crystal, space group, system, theory, result
(11-20)-oriented SnTi2N surface, "R3m, no. 160", 4.6 Å film, HSE06, DOS within ~0.2 eV of E_F 0.444 states/eV per atom
SnAs, -, "(10-10) film, about 10 Å thick, with P for the outermost As", r2SCAN, DOS within ~0.2 eV of E_F 0.393 states/eV per atom
Sc6ZnTe2, P-62m, "(10-10) surface, 13.3 Å film", BEEF-vdW, DOS within ~0.2 eV of E_F 1.297 states/eV per atom
(100)-oriented UGeTe surface, "I4/mmm, no. 139", 8.1 Å film, LDA, DOS within ~0.2 eV of E_F 2.852 states/eV per atom; electron spin polarization in an energy window around E_F 80.95 %; maximum atom-resolved spin moment 2.051 μ_B